Simulation summary

hybrid DFT (HSE06) gives a neutral Sc vacancy in LaScZn2 [P4/mmm] (32-atom cell, from the pure elements) (remark: doubtful: it includes the strain energy of another functional's geometry) a formation energy of 2.09 eV.
MACE-MPA-0+D3(BJ) (machine-learned potential) gives a neutral H vacancy (1-fold site) in Rb3MnH5 [I4/mcm] (36-atom cell, from the pure elements) (remark: not the ground state) a formation energy of 0.94 eV.
rVV10 gives a neutral In vacancy in In2TeSe [R-3m] (28-atom simulation cell, with respect to the elemental phases) (remark: doubtful: it includes the strain energy of another functional's geometry) a formation energy of 0.18 eV.
DFT (LDA) gives the neutral H interstitial in intermetallic CuInSn [R-3m] (24-atom simulation cell, with respect to the elemental phases) (remark: doubtful: it includes the strain energy of another functional's geometry) a formation energy of 0.37 eV.
SCAN predicts that a neutral Ge vacancy (site 2 of 5) in Ge5Si11 [Cm] (32-atom supercell, Ge-rich conditions) (remark: doubtful: it includes the strain energy of another functional's geometry) has a formation energy of 3.66 eV.
vdW-DF-C09 gives a neutral Ag vacancy (site 2 of 3) in Au6Ag5Ge (gold silver germanide) [Immm] (36-atom simulation cell, with respect to the elemental phases) (remark: doubtful: it includes the strain energy of another functional's geometry) a formation energy of 1.19 eV.
PET-OMAD-S (machine-learned potential) predicts that a neutral S vacancy (site 7 of 8) in Hf2TaSnS8 (hafnium tantalum tin sulfide) [P3m1] (48-atom simulation cell, with respect to the elemental phases) (remark: doubtful: it includes the strain energy of another functional's geometry) has a formation energy of 3.70 eV.
DFT (PBEsol) predicts that a neutral Al vacancy (site 2 of 5) in In3Al5PAs7 [Pm] (32-atom simulation cell, with respect to the elemental phases) has a formation energy of 3.73 eV.
rVV10 predicts that a neutral N vacancy in C3N [Cmmm] (32-atom supercell, C-rich conditions) (remark: doubtful: the cell isn't fully relaxed) has a formation energy of 4.90 eV.
vdW-DF-C09 predicts that a neutral Te-on-In antisite in a sheet of AuInTe2 (gold indium telluride) (32-atom simulation cell, with respect to the elemental phases) (remark: doubtful: it includes the strain energy of another functional's geometry) has a formation energy of 2.17 eV.
DFT (r2SCAN) predicts that a neutral Se self-interstitial in Cd3Zn2SSe4 [Cm] (30-atom simulation cell, with respect to the elemental phases) has a formation energy of 1.71 eV.
DFT (PBEsol) gives a neutral La vacancy (site 3 of 5) in La12Y3In [P4/mmm] (32-atom cell, from the pure elements) a formation energy of 1.59 eV.